amorphous ternary oxide containing indium and gallium in a mole ratio of 2 to 1, In atom (neighbours O at 2.13, 2.13, 2.16, 2.16, 2.29 and 2.43 Å; nearest metal Ga at 3.02 Å; 3.85 Å from the defect) at an O vacancy (charge +1; the missing O was bonded to 2 In and 1 Ga; nearest metals In at 2.0 Å, Ga at 2.0 Å, In at 2.0 Å, In at 3.5 Å and In at 3.9 Å); LAK on r²SCAN geometries (remark: not checked against measurements; a learned potential made the glass; the structure isn't a minimum in HSE06; it may ionize in a larger cell; the isotropic part lacks core polarization; this form is never the stable one in HSE06); isotropic ¹¹⁵In hyperfine coupling 97.0 MHz; principal ¹¹⁵In hyperfine value (smallest in size) 96.0 MHz; principal ¹¹⁵In hyperfine value (middle in size) 97.0 MHz; principal ¹¹⁵In hyperfine value (largest in size) 99.0 MHz
defect complex of N_O and H near the interface of amorphous Al2O3 on amorphous In3GaZn2O8, 0.1 Å from interface 1 on the amorphous In3GaZn2O8 side; DFT-r2SCAN (remark: one site in one model; includes a wider rearrangement of the stack; its depth differs with its charge; the passivant doesn't stay bonded at the defect; not checked against measurements); binding energy (positive if bound) relative to interstitial H 5.3 Å into the amorphous In3GaZn2O8 (Fermi level at the VBM of amorphous In3GaZn2O8) -1.02 eV
β-Ga2O3 (space group C2/m), Fe on Ga's site next to interstitial H, on the Ga site with 6 O neighbours at a mean 2.00 Å, net spin 5 μB at charge +1 and 4 μB at charge 0, in a metastable form at charge +1; DFT-r2SCAN (remark: from an extrapolated curve; such values missed their lab check); relaxation energy (charge 0, from the geometry of charge +1) 0.78 eV; Huang Rhys factor (charge 0, from the geometry of charge +1) 16
alpha-quartz SiO2 (space group P3221), Ge_Si-O_i associate, ground-state configuration in each charge state; DFT-HSE06 (remark: the supercell may bias an open shell's anisotropy; not checked against measurements); transition level above the valence band top at a hydrostatic volume change of -1.5% (-1/-2) 4.344 eV; transition level above the valence band top at a hydrostatic volume change of +1.5% (-1/-2) 4.203 eV; transition level above the valence band top at -2% biaxial strain in the (001) plane (-1/-2) 4.580 eV; transition level above the valence band top at -1% strain under uniaxial stress along [100] in the most favourable orientation (-1/-2) 4.349 eV; transition level above the valence band top at +1% strain under uniaxial stress along [100] in the most favourable orientation (-1/-2) 4.191 eV
amorphous In-Ga-Zn oxide (In:Ga:Zn = 3:1:1), O atom (bonded to 2 In and 1 Ga; to 3 In and 1 Ga without the defect; 3.23 Å from the defect) at interstitial H (charge -1; as a hydroxyl; nearest metals In at 2.4 Å, In at 2.7 Å, In at 2.7 Å, In at 3.0 Å and Ga at 3.2 Å); LAK on r²SCAN geometries (remark: such values missed their lab check; a learned potential made the glass; the structure isn't a minimum in HSE06; it may ionize in a larger cell; metals trap two of the electrons, and in HSE06 such forms are almost never as stable as charge +1); quadrupole coupling C_Q of ¹⁷O 5.52 MHz
wurtzite AlN, Hf_Al-V_N associate, charge +1, spin 1/2, about Cs symmetry, nucleus: Al with 3 N at 1.88 to 1.91 Å, 3.01 Å from the atom with the most spin, mean of 2 alike; PBEsol on HSE06 geometries (remark: the isotropic part lacks core polarization); isotropic ²⁷Al hyperfine coupling a 142 MHz; axial ²⁷Al hyperfine coupling b (A∥ = a + 2b) 12.5 MHz
substitutionally doped 2H-MoTe2 (P63/mmc, F on Te, site fraction 6.25%, N_F = 1.6×10²¹ cm⁻³), bulk layered, fixed cell of the undoped crystal (r2SCAN+rVV10), periodic neutral dopants, 3m site, SOC excluded; HSE06 on r²SCAN+rVV10 geometries (remark: not checked against measurements; another form is close in energy, and other methods may prefer it); calculated mean energy of the minority-spin impurity band in the gap (above the valence band edge) 1.17 eV; calculated bottom of the minority-spin impurity band in the gap (above the valence band edge) 0.80 eV; calculated top of the minority-spin impurity band in the gap (above the valence band edge) 1.92 eV; filling of the minority-spin impurity band in the gap 0.0 %; share on F of the minority-spin impurity band in the gap 1 %; share on F's neighbors of the minority-spin impurity band in the gap 51 %
Si-O bond rupture in the Si(CF3)(OH)2-OSiH3 model cluster by water in aqueous solution, representing a low-k film or a silane monolayer, 3 additional explicit water molecules, pure water, associative mechanism; LC-ωPBE-D3(BJ)/SMD//B3LYP-D4 (remark: this method missed its lab check); Gibbs energy of the product complex relative to the separated reactants (25 °C) 21.1 kJ/mol
isolated Ag adatom on strained Cu(111) (in-plane ε_xx = ε_yy = −1.5%); r²SCAN+rVV10; distance to the nearest Cu atom (at the easiest hop's saddle) 2.48 Å; height above the clean surface's outermost atom (at the easiest hop's saddle) 2.06 Å; Bader charge (at the easiest hop's saddle) 0.04 e; magnitude of its Hirshfeld spin moment (at the easiest hop's saddle) 0.00 μB
Al2O3 (space group R-3c), (01-11) cleavage, α-Al2O3-type structure; DFT-r2SCAN (remark: this method missed its lab check; may depend on the slab's thickness; leaves out plastic flow and lattice trapping); Griffith mode-I fracture toughness (lowest over the crack front's directions) 1.41 MPa m^0.5; Griffith mode-I fracture toughness (highest over the crack front's directions) 1.42 MPa m^0.5
La on the Ru sublattice in an amorphous Al2O3 stack with Ru(0001) electrodes on both sides, electrode surface layer at interface 1, local coordination 1×O + 9×Ru, areal concentration 10.5×10¹³ cm⁻²; DFT-PBEsol (remark: one site in one model; only its sign was checked against measurements); shift of the electron barrier (positive if the effective work function rises) 0.19 eV
Si–O bond cleavage in Si(GeH3)3-OH (a cluster model of SiGe) by F⁻ in aqueous solution, 3 additional explicit water molecules, 1 M etchant, associative mechanism; PBE0-D3(BJ)/SMD//B3LYP-D4 (remark: this method missed its lab check; the change with temperature is unreliable); log10 of the Eyring rate per bond in s⁻¹ (80 °C, 1 mol/L of etchant) -1.9